Computed values

KFeAlH6 in C2, no. 5 by HSE06 => theoretical bandgap energy 3.57 eV